First-principles data

When the reaction Et2S2 → C2H5S* + C2H5S* (Et2S2 = diethyl disulfide) on bare Ru(0001) (1.01 nm² cell, gas at 10 Pa) is calculated with transition-state theory on optB88-vdW//r²SCAN+rVV10 (remark: r2SCAN+rVV10 missed its lab check on sticking probabilities; an upper limit; no saddle was found), the log10 of the reactive sticking probability at 250 °C is 0.0. We ran TASK on r²SCAN geometries on As-doped 4H-SiC (P6₃mc, 1.0×10²¹ cm⁻³, 2.08% of Si sites substituted) (charge-neutral periodic doping, quasicubic site bonded to 4 carbon atoms, cell fixed to the undoped r2SCAN lattice, dopant site symmetry 3m, no spin-orbit interaction) (remark: not checked against measurements; another form is close in energy, and other methods may prefer it) and found that its M_rms·V_cell for dopant scattering of electrons (q = 1.18 Å⁻¹, states 0.00 eV from Ec) is 22 eV Å³. When a substrate-free Hf0.5Zr0.5O2 film 8 cation layers thick, cut parallel to the (112) plane of the tetragonal P42/nmc crystal (hkl relative to a 3.6 Å × 3.6 Å × 5.2 Å cell, alternating Hf and Zr cation planes, each surface covered with 5 H2O per 37 Å² cell) is calculated with r²SCAN+rVV10 (remark: not checked against measurements), the energy of the parent bulk crystal relative to the bulk monoclinic (P21/c) phase is 94.9 meV per cation. When a Zn atom (bonded to 4 O; 2.79 Å from the defect) at interstitial H (charge -1; as H on metal; nearest metals Zn at 1.6 Å, Zn at 2.7 Å, Zn at 2.8 Å, Zn at 3.0 Å and Zn at 3.2 Å) in a-Ga-Zn-O (cation ratio Ga:Zn = 1:5) is calculated with HSE06 on r²SCAN geometries (remark: such values missed their lab check; a learned potential made the glass; usually not the lowest form at this charge; includes a lasting rearrangement of the glass), the nuclear quadrupole coupling constant C_Q of ⁶⁷Zn is 18.7 MHz. When AlF2I* → AlFI* + F* on Al/Co-terminated CoAl(110) is calculated with r²SCAN+rVV10//rev-vdW-DF2 (remark: the same calculation in rev-vdW-DF2 missed its lab check; the slab's lower magnetic state isn't used), the apparent activation barrier, referenced to the gas-phase reactant is -1.56 eV. When Ir_3 on bare Si(100)-p(2×2) with tilted (buckled) dimers (lowest energy found, reactions with the surface allowed) is calculated with PBEsol (remark: the same calculation in r2SCAN+rVV10 missed its lab check; an atom lies within the surface; it reacts with the surface, and a lower structure may well be missing), the energy per atom above the bulk-metal reference is 0.01 eV and the Eb = (E_slab + n E_atom − E_cluster/slab)/n is 8.36 eV. We ran HSE06 on Cu_i in corundum (Al2O3) (charge 0, spin 1/2, about C1 symmetry, nucleus: Cu with 6 O at 2.01 to 2.35 Å and 2 Al at 2.12 to 2.28 Å, part of the defect, 2.12 Å from the atom with the most spin) (remark: not checked against measurements; this charge is never the stable one) and found that its ⁶³Cu NQCC (eQV_zz/h) is -13.3 MHz and its quadrupole asymmetry parameter is 0.43. We ran r²SCAN-D4/SMD//B3LYP-D4 with no outer waters on the reaction of [WO3(OH)]⁻ with H4SiO4 in water to give [WO3(H3SiO4)]⁻ and H2O (ligand, in any protonation state: silicate) (remark: not checked against measurements, and ωB97M-V/SMD's mean absolute error on binding constants is 8.1 log units) and found that its logarithm of the equilibrium constant (log_10 K) at 25 °C is 0.6.